First-principles data

r²SCAN on r²SCAN+rVV10 geometries predicts that a free-standing (100) film of 8 cation layers cut from polar orthorhombic (Pca21) ZrO2 (polar axis c, in-plane lattice relaxed, with areas as cut, bare) (remark: not checked against measurements) has an E(parent bulk) − E(monoclinic P21/c bulk) of 50.0 meV per cation.

one-shot HSE06 on r²SCAN+rVV10 orbitals and geometries gives a Pca2_1 HfO2 (111) slab in vacuum (5 cation layers) (polar axis c, 1×2 cell, with 3 × (OH⁻ added on the positive face and H⁺ added on the negative face) per 90 Å² cell) (remark: not checked against measurements) an E(parent bulk) − E(monoclinic P21/c bulk) of 71.9 meV per cation.

r²SCAN on r²SCAN+rVV10 geometries predicts that a Pca2_1 Hf0.5Zr0.5O2 (111) slab in vacuum (5 cation layers) (polar axis c, Hf and Zr in alternate planes, with 1 × (O added as a peroxide) on each face per 45 Å² cell) (remark: not checked against measurements) has an E(parent bulk) − E(monoclinic P21/c bulk) of 54.6 meV per cation and a vacuum level (VL) offset of the +P face with respect to the −P face of -1.89 eV.